Simulation summary

Q: What does r²SCAN give for LiYbW2O8 in P2/c?
A: The energy above hull is 0.0 meV/atom, the cohesive energy is 6.17 eV/atom, the density is 7.83 g/cm³ and the formation energy with spin-orbit coupling is -2.651 eV/atom.
Measurements on it find a density of 7.89 g/cm³ (single crystal, X-ray density).

Task: estimate the r²SCAN result for orthorhombic BiSc<sub>2</sub>NbO<sub>8</sub> (bismuth scandium niobium oxide) in Cmmm.
Answer: energy above hull 66 meV/atom, cohesive energy 5.99 eV/atom, density 5.82 g/cm³ and formation energy with spin-orbit coupling -2.657 eV/atom